{"compound": "rhombohedral CaNiPd3O8", "space_group": "R-3m", "method": "r²SCAN+U", "Curie Weiss temperature [K]": -10}